Simulation summary

With HSE06, we obtain for an O vacancy holding one H (charge 0; as H on metal; the missing O was bonded to 2 In and 2 Zn; nearest metals In at 2.0 Å, Zn at 2.0 Å, In at 2.2 Å, Zn at 2.7 Å and Ga at 3.6 Å) in amorphous In-Ga-Zn oxide (In:Ga:Zn = 5:1:6) (remark: not checked against measurements; a learned potential made the glass) an energy measured from the midpoint of the two neighbouring charge states' energies (never thermodynamically stable if positive) of 0.83 eV.